Simulation summary

compound, space group, system, functional, result
HfTi4Te10, P-3m1, "neutral Te vacancy (site 5 of 5), 45-atom cell", rVV10, N(E) within ~0.4 eV of E_F 0.610 states/eV per atom
Sc₃SbSe₂, C2/c, -, HSE06, N(E) within ~0.4 eV of E_F 0.433 states/eV per atom
TaNiP, Pnma, "(100) facet, 9.1 Å thin film", r2SCAN+rVV10, specific surface energy 2.89 J/m²
arsenic dioxide (AsO₂), Pnma, "sheet, 1-layer slab", HSEsol, calculated min. direct gap 5.481 eV